Calculated properties

When pentatitanium trisilicide (10-10) [P6_3/mcm]/hafnium oxide (110) [Pca2_1] is calculated with r2SCAN+rVV10 with HSE06 band edges (remark: this method failed a lab check: a barrier's change between two metals on one substrate), the barrier height Φ_Bn is 1.15 eV and the barrier height Φ_Bp is 4.89 eV.
We ran r2SCAN on LuO3Sc (P6_3cm, no. 185) and found that its magnetization M is 0.00 Bohr magnetons per atom.
When tin dioxide (101) [P4_2/mnm]/strontium orthovanadate (0001) [R-3m] is calculated with r2SCAN+rVV10 with HSE06 band edges, the valence band discontinuity ΔE_v (positive if higher in SnO2) is 0.985 eV and the conduction band discontinuity ΔE_c (positive if higher in SnO2) is -1.40 eV.
When zinc rhodium oxide (100) [Fd-3m]/zinc orthostannate (001) [Imma] [spinel (100)] is calculated with r2SCAN+rVV10 with HSE06 band edges, the valence band discontinuity ΔE_v (positive if higher in ZnRh2O4) is 0.226 eV and the conduction band discontinuity ΔE_c (positive if higher in ZnRh2O4) is 0.344 eV.
When BeZnGa4SnGeP8 (P-42m) is calculated with r2SCAN, the modulus of rigidity is 57 GPa and the modulus of elasticity is 139 GPa.
When zinc selenide (110) [F-43m]/copper aluminum disulfide (101) [I-42d] is calculated with r2SCAN+rVV10 with HSE06 band edges, the valence band discontinuity ΔE_v (positive if higher in ZnSe) is -0.270 eV and the conduction band discontinuity ΔE_c (positive if higher in ZnSe) is -1.06 eV.
We ran r2SCAN+rVV10 on P-3m1 Ag2F(01-11) on Fm-3m Na2Te(110) and found that its closest atomic contact across the interface is 2.15 Å and its interfacial dipole is 1.01 eV.
We ran r2SCAN+rVV10 with HSE06 band edges on a Pt3Sn(111)/rock salt-structured lithium fluoride (001) stack and found that its barrier height Φ_Bn is 6.73 eV.
We ran r2SCAN on B3Be8Li3O16Zn2 (P-4, no. 81) and found that its atomic volume is 7.5 A^3/atom.
When F-43m InSb(100) on P-4m2 HgCdTe2(001) [zincblende (100)] is calculated with r2SCAN+rVV10, the work of separation is 0.918 J m⁻², the closest atomic contact across the interface is 2.72 Å and the interfacial dipole is -0.201 eV.
When titanium nitride (100) [Fm-3m]/strontium titanate (100) [Pm-3m], lattice match 2 is calculated with r2SCAN+rVV10 with HSE06 band edges (remark: this method failed a lab check: a barrier's change between two metals on one substrate), the barrier height Φ_Bn is 0.125 eV and the barrier height Φ_Bp is 3.21 eV.
We ran a dielectric-dependent hybrid + SOC on the interface of lead titanate with CaHf0.25Sn0.75O3, coherently strained to (001)-oriented GdScO3 (remark: this method failed a lab check: barrier for electrons) and found that its conduction band discontinuity ΔE_c (positive if higher in CaHf0.25Sn0.75O3) is 1.44 eV.
When NaPaN2 (R-3m) is calculated with r2SCAN, the ρ is 7.54 g/cm3, the energy above the lowest-energy combination of other phases is -135 meV atom⁻¹ and the E_coh is 5.67 eV atom⁻¹.
When gallium nitride (10-10) [P6_3mc] deposited on beryllium oxide (10-10) [P6_3mc], lattice match 3 is calculated with r2SCAN+rVV10, the work of separation is 0.814 J m⁻², the closest atomic contact across the interface is 1.79 Å and the interfacial dipole is 0.349 eV.
We ran r2SCAN+rVV10 with HSE06 band edges on Cc Cu2GeS3(010) on Cc Cu2SiS3(010) and found that its valence band discontinuity ΔE_v (positive if higher in Cu2GeS3) is 0.208 eV and its conduction band discontinuity ΔE_c (positive if higher in Cu2GeS3) is -1.07 eV.
We ran r2SCAN on LuTc2AlC (Cmcm) and found that its calculated energy band gap is 0.00 eV.
We ran r2SCAN on CrB-type ScSi (Cmcm) and found that its magnetization M is 0.00 Bohr magnetons per atom.
We ran r2SCAN+rVV10 on gold(111) [Fm-3m] deposited on Ti2AlN(0001) [P6_3/mmc] and found that its work of separation is 4.90 J m⁻², its closest atomic contact across the interface is 2.76 Å and its interfacial contact potential is 0.268 eV.
When F-43m ZnS(110) on F-43m BAs(110) is calculated with r2SCAN+rVV10, the work of separation is 0.773 J m⁻², the closest atomic contact across the interface is 1.94 Å and the interfacial dipole is -0.319 eV.
When lithium bromide (100) [Fm-3m] deposited on copper tantalum sulfide (100) [P-43m] is calculated with r2SCAN+rVV10, the closest atomic contact across the interface is 2.45 Å.
When HgCdTe2(100) [P-4m2] [zincblende (110)] deposited on scandium(III) telluride (001) [Fddd] is calculated with r2SCAN+rVV10, the work of separation is 0.343 J m⁻², the closest atomic contact across the interface is 2.90 Å and the interfacial dipole is -0.240 eV.
When ScAlCO(01-12) [R-3m] deposited on tin dioxide (110) [P4_2/mnm] is calculated with r2SCAN+rVV10, the work of separation is 1.48 J m⁻², the closest atomic contact across the interface is 1.78 Å and the interfacial dipole is -2.18 eV.
We ran r2SCAN+rVV10 on silver(111) [Fm-3m] deposited on LaCu2(0001) [P6/mmm] and found that its work of separation is 2.20 J m⁻², its closest atomic contact across the interface is 2.50 Å and its interfacial contact potential is 0.177 eV.
We ran r2SCAN+rVV10 with HSE06 band edges on strontium sulfide (100) [Fm-3m]/aluminum antimonide (110) [F-43m] and found that its valence band discontinuity ΔE_v (positive if higher in SrS) is -1.80 eV and its conduction band discontinuity ΔE_c (positive if higher in SrS) is 0.0614 eV.
We ran r2SCAN+rVV10 on hafnium diselenide (0001) [P-3m1] deposited on aluminum titanate (011) [Cmcm] and found that its work of separation is 0.317 J m⁻², its closest atomic contact across the interface is 2.92 Å and its interfacial dipole is -0.571 eV.
We ran r2SCAN on CoSi3Ta8 (P4/nnc, no. 126) and found that its bulk modulus K is 232 GPa.
We ran r2SCAN+rVV10 on magnesium oxide (100) [Fm-3m] deposited on yttrium nitride (100) [Fm-3m] and found that its work of separation is 0.610 J m⁻², its closest atomic contact across the interface is 2.47 Å and its interfacial dipole is -0.195 eV.
When the interface of germanium with GaAsSb (12.5% Sb), coherently strained to (110)-oriented GaAs is calculated with HSE06 + SOC, the valence band discontinuity ΔE_v (positive if higher in Ge) is 0.366 eV, the calculated band gap E_g of Ge is 0.711 eV and the calculated band gap E_g of GaAs0.875Sb0.125 is 1.07 eV.
We ran r2SCAN+rVV10 on P63mc AlN(10-10) on P63mc BeO(10-10) and found that its work of separation is 1.23 J m⁻², its closest atomic contact across the interface is 1.69 Å and its interfacial dipole is 0.260 eV.
When beryllium telluride (110) [F-43m]/gallium oxide (100) [C2/m] is calculated with r2SCAN+rVV10 with HSE06 band edges, the valence band discontinuity ΔE_v (positive if higher in BeTe) is 3.55 eV and the conduction band discontinuity ΔE_c (positive if higher in BeTe) is 1.76 eV.
We ran HSE06 + SOC on the interface of In0.5625Ga0.4375As0.625P0.375 with In0.5625Al0.1875Ga0.25As, coherently strained to (001)-oriented InP and found that its conduction band discontinuity ΔE_c (positive if higher in In0.5625Al0.1875Ga0.25As) is -0.00481 eV, its valence band discontinuity ΔE_v (positive if higher in In0.5625Ga0.4375As0.625P0.375) is -0.0124 eV, its calculated band gap E_g of In0.5625Ga0.4375As0.625P0.375 is 0.899 eV and its calculated band gap E_g of In0.5625Al0.1875Ga0.25As is 0.882 eV.
When indium niobate (110) [P2/c] deposited on CuBS2(101) [I-42d], lattice match 2 is calculated with r2SCAN+rVV10, the work of separation is 0.903 J m⁻², the closest atomic contact across the interface is 1.38 Å and the interfacial dipole is -1.21 eV.